[PBE+D3(BJ)] In2TeSe [R3m, rhombohedral], nanosheet, 1-layer slab (remark: doubtful): ionization energy = 5.31 eV